Computed values

Crystal  Space group  Case  Functional  Remark  Result  experimental value
K2NaInP2  C2/c, no. 15  neutral hydrogen in an interstitial position (H(i)), 24-atom cell, from the pure elements  DFT-HSE06  doubtful: it includes the strain energy of another functional's geometry  energy of formation 1.42 eV  -
CoPt3Ni2Al6  C2/m, no. 12  cadmium dopant on an aluminum site (CdAl) (next to 2 Co, 2 Ni and 4 Pt), 1 in 12  DFT (LDA)  not the ground state  average DOS within approximately ±0.4 eV of the Fermi level 0.475 states/eV per atom; degree of spin polarisation around E_F -6.24 %; total spin magnetic moment of the cell 1.092 μ_B; largest local spin magnetic moment μ_spin 0.520 μ_B  -
Ta3TiC3Si  Cm, no. 8  -  HSE03  -  average DOS within approximately ±0.2 eV of the Fermi level 0.292 states/eV per atom  -
LaNi9In2  P4/mbm, no. 127  (100) slab, 4.1 Å film  PBEsol+SOC  -  vacuum work function 4.70 eV  -
HfNb2Mo  P4/mmm, no. 123  vanadium dopant on a niobium site, 1 in 16  DFT-r2SCAN  -  substitution energy 0.25 eV  -
WMo3N2  P-4m2, no. 115  neutral nitrogen interstitial (N(i)), 24-atom cell  DFT-HSE06  -  average DOS within approximately ±0.4 eV of the Fermi level 0.400 states/eV per atom  -
In3GaSe3S  -  neutral sulfur-on-indium antisite defect (SIn) (next to 1 Ga and 3 Se) in a sheet, 32-atom cell  HISS  doubtful  E_vac − E_CBM 5.10 eV  -
In3Ga5Se4S4  Pm  -  PET-OMat-S+D3(BJ) (machine-learned potential)  without LO-TO splitting  highest optical phonon frequency at Γ 331 cm-1  -
FeGaGe  Fddd  (010) surface, 4.3 Å film  HSE12s  -  vacuum work function 3.99 eV  -
HfSi2O6  C2/c, no. 15  neutral oxygen vacancy (VO) (site 1 of 3), 36-atom cell, from the pure elements  DFT-HSE06  -  energy of formation 6.45 eV  -
Zn7Se5Te2  R3m  Cl substituting for Se (site 2 of 5), 1 in 15  DFT-HSE06  -  theoretical widest band gap in the vicinity of the Fermi level 1.057 eV; theoretical gap between the highest occupied and lowest unoccupied levels 0.000 eV  -
ThIrAl  P31m, no. 157  nickel dopant on an iridium site (NiIr) (next to 3 Al and 6 Th), 1 in 9  DFT-HSE06  -  average DOS within approximately ±0.4 eV of the Fermi level 0.485 states/eV per atom  -
CoNi2  -  slab cut parallel to the (0001) plane, about 12 Å thick ({111} on the underlying cubic axes), with Fe for the outermost Ni  DFT-PBEsol  -  vacuum work function 5.26 eV  -
Pt3Ni7  C2/m, no. 12  -  MEAM (force field)  -  modulus of rigidity (Hill average) 83.18 GPa; modulus of elasticity (Hill average) 220.6 GPa; polycrystalline Poisson's ratio ν (Hill average) 0.326; longitudinal acoustic velocity (polycrystalline average) 4.872 km/s; aggregate shear-wave velocity V_S 2.477 km/s; θ_D from the mean sound velocity 359.0 K  -
Pt5NiCu4  P4/mmm  -  MACE-MPA-0 (machine-learned potential)  -  modulus of rigidity (Hill average) 67.11 GPa; modulus of elasticity (Hill average) 179.0 GPa; second-order elastic constant C11 304.2 GPa; second-order elastic constant C12 92.02 GPa; second-order elastic constant C13 155.5 GPa; second-order elastic constant C33 205.5 GPa  -
RbKS  Pnma, no. 62  (100) slab, 12.2 Å film  r2SCAN+D4+SOC  -  theoretical VBM–CBM gap 2.07 eV  -
BaSr  P-3m1, no. 164  (10-10) slab, 14.7 Å film  DFT-PBEsol  -  average DOS within approximately ±0.2 eV of the Fermi level 1.769 states/eV per atom  -
La2FeNiGe4  Amm2  neutral Ni-on-Fe antisite, 32-atom cell, from the pure elements  DFT-PBEsol  doubtful  energy of formation -1.15 eV  -
SrPdTe  P-6m2, no. 187  neutral tellurium vacancy (VTe) (site 2 of 2), 36-atom cell  DFT-PBEsol  -  average DOS within approximately ±0.4 eV of the Fermi level 0.178 states/eV per atom  -
Ti4FeRh  P4/mmm, no. 123  (110) slab, 8.5 Å film  DFT-HSE06  -  theoretical VBM–CBM gap 0.00 eV  -
Ir3Cu4Al3  P2/m  (100) surface, 5.6 Å film  DFT-r2SCAN  -  mean nearest-neighbour distance 2.471 Å; slab thickness between the outermost nuclei 3.944 Å; minimum nearest-neighbour distance 2.427 Å  -
W  Pm-3n  (110) surface, 8.0 Å film  EAM (force field)  -  surface energy per unit area 2.02 J m-2  W (Im-3m): mean surface energy = 2.9 J/m² (crystal-vapor)
MgYAlGe2  P3m1, no. 156  -  DFT-HSE06  -  average DOS within approximately ±0.4 eV of the Fermi level 0.110 states/eV per atom  -
Sc2AlN3  -  slab cut parallel to the (100) plane, about 11 Å thick ({211} on the underlying cubic axes)  DFT-PBEsol  -  theoretical VBM–CBM gap 0.00 eV  -